DFT results

GaPaSnO$_6$ (P$\bar{3}$1c, #163)
functional: DFT-r2SCAN
ΔE$_f$: -2.65 eV/atom